{"compound": "the gas-phase dissociative electron attachment e⁻ + SiH3(nPr) → SiH3⁻ + nPr", "method": "ωB97M-V//ωB97X-D3(BJ)", "remark": "not checked against measurements", "0 K thermochemical threshold energy [eV]": 2.19}
{"compound": "gas-phase dissociative electron attachment e⁻ + InH(OMe) → In(OMe)⁻ + H", "method": "r2SCAN-D4//ωB97X-D3(BJ)", "remark": "not checked against measurements", "0 K thermochemical threshold energy [eV]": 0.73}